{"formula": "c-[C(C(CH₂)(CH₃))CHCHC(CH₃)(O)CHCH]* + O* → c-[C(C(CH)(CH₃))CHCHC(CH₃)(O)CHCH]* + OH* on Ru(101̄1)", "xc": "optB88-vdW//rev-vdW-DF2", "remark": "not checked against measurements", "reaction energy with each species adsorbed separately [eV]": 0.61}
{"formula": "the reaction CHCO* → CHC* + O* on Mo(111)", "xc": "RPBE//rev-vdW-DF2", "remark": "not checked against measurements", "reaction energy with each species adsorbed separately [eV]": -0.86}
{"formula": "elementary step cyclo[CCH₂CH₂CH(O)CHCH₂CH₂CH]* + O* -> cyclo[CCH(O)CH₂CH₂CCHCH₂CH₂]* + OH* on the Rh(111) surface", "xc": "rev-vdW-DF2", "remark": "not checked against measurements", "reaction energy with each species adsorbed separately [eV]": -0.12}
{"formula": "OH-terminated amorphous SiO₂ (4.1 OH nm⁻²)", "case": "reaction O-H* + MoO2Br2 → O-MoO2Br* + HBr at a full inhibitor layer of bis(dimethylamino)dimethylsilane (bound by SiMe2(NMe2)2 + H* → SiC4H12N* + C2H7N; 2.1 per nm²), less one molecule per cell,, surface cell area 1.45 nm²", "xc": "HSE06-D3(BJ)//r2SCAN+rVV10", "remark": "not checked against measurements; one patch of a glass that a learned potential made; the reference layer relaxed to a lower form; the slab has a lower form", "reaction energy before product desorption, relative to the separated reactants [eV]": -0.29, "ΔE_rxn (separated reactants → separated products) [eV]": -0.15}
{"formula": "IrCl(CO)₃_ads + SiH₃_ads → Ir(CO)₃_ads + SiH₃Cl_ads over Ir(111)", "xc": "optB88-vdW//rev-vdW-DF2", "remark": "this method puts whole depositions too far uphill", "reaction energy with each species adsorbed separately [eV]": 0.62}
{"formula": "GaN(0001) surface with 3/4 ML OH and 1/4 ML H₂O atop the surface Ga atoms", "case": "etch step *Ga + *OH + HF(g) + H2O(g) → *Ga-F + H2O(g) + H2O(g) (HF turning OH into H2O, with H2O as the proton's relay), 1.05 nm² supercell", "xc": "HSE06-D3(BJ)//r2SCAN+rVV10", "remark": "not checked against measurements; the polar slab has an unscreened field; the surface is metastable, as it has a lower form", "ΔE_rxn (separated reactants → separated products) [eV]": -0.22, "E_rxn at the best site found, isolated reactants to isolated products [eV]": -0.32, "E(adsorbed products) − E(separated reactants) [eV]": -0.81, "combined desorption energy of the two gas-phase products [eV]": 0.59}
{"formula": "amorphous Si₃N₄, surface groups: 4.3 NH₂/nm² + 4.3 NH/nm²", "case": "reaction N-H* + Hf(OtBu)4 → N-Hf(OtBu)3* + tBuOH (Hf(OtBu)4 = tetrakis(tert-butoxo)hafnium) at a full inhibitor layer of butanal (bound by butanal → C4H8O*; 0.9 per nm²), surface cell area 1.16 nm²", "xc": "ωB97M-V//r2SCAN+rVV10", "remark": "not checked against measurements; its edge-sharing tetrahedra may be unusually reactive; one patch of a glass that a learned potential made; the separated products may be too high; the slab has a lower form", "ΔE_rxn (separated reactants → separated products) [eV]": -0.80}